DFT results

## clean c-TaN(100) with a distorted structure, surface Ta atom (bonded to 5 N, and to N of the adsorbate; 0.6 Å below the adsorbate-free surface's top heavy atom; one of 2 alike) beside intact adsorbed SiMe2(NMe2)2, surface concentration Γ = 0.65 nm⁻²
PBEsol ΔSCF on r²SCAN+rVV10 geometries results
remark: its lab check passed, but had no case like this; the thin slab distorts; the surface is metastable, as it has a lower form; partly dissociated, with a bond stretched by over 18%; the slab is probably too thin, so it may be 0.4 eV off; its calibration, in a metal, may not carry over
Ta 4f7/2 binding energy (referenced to the Fermi level, calibrated to one measured line): 23.65 eV